{"compound": "NbBS", "space_group": "R-3m", "method": "r2SCAN+rVV10", "magnitude of e²qQ/h at the B site [MHz]": 0.254, "position of the highest-frequency peak in the boron NQR spectrum [MHz]": 0.127, "sulfur electric field gradient (Vzz) [×10²¹ V/m²]": -3.80, "quadrupole asymmetry parameter for sulfur": 0.00, "magnitude of e²qQ/h at the S site [MHz]": 6.38, "position of the highest-frequency peak in the sulfur NQR spectrum [MHz]": 3.19}
{"compound": "Cs2GeI2Br2", "space_group": "I4/mmm", "method": "r2SCAN+rVV10", "magnitude of e²qQ/h at the Ge site [MHz]": 17.2, "position of the highest-frequency peak in the germanium NQR spectrum [MHz]": 2.86, "iodine electric field gradient (Vzz) [×10²¹ V/m²]": 47.0, "quadrupole asymmetry parameter for iodine": 0.06, "magnitude of e²qQ/h at the I site [MHz]": 782, "position of the highest-frequency peak in the iodine NQR spectrum [MHz]": 234}
{"compound": "Li2Ni3GaO8", "space_group": "C2/m", "method": "r2SCAN+U", "magnitude of e²qQ/h at the Ga site [MHz]": 20.8, "position of the highest-frequency peak in the gallium NQR spectrum [MHz]": 11.0}
{"compound": "Pb2SnAs2S6", "space_group": "P-3", "method": "r2SCAN+rVV10", "magnitude of e²qQ/h at the As site [MHz]": 140, "position of the highest-frequency peak in the arsenic NQR spectrum [MHz]": 70.1, "sulfur electric field gradient (Vzz) [×10²¹ V/m²]": 13.8, "quadrupole asymmetry parameter for sulfur": 0.45, "magnitude of e²qQ/h at the S site [MHz]": 23.1, "position of the highest-frequency peak in the sulfur NQR spectrum [MHz]": 11.9}